DFT results

r2SCAN gives Cd3Cu4O7 in Imm2 a density of 7.166 g/cm³, a mean distance to the nearest neighbour of 2.013 Å, a lattice constant a of 3.736 Å, a lattice constant b of 26.72 Å, a lattice constant c of 3.266 Å and a mean distance from the Cu site to its 4 nearest neighbours of 1.949 Å.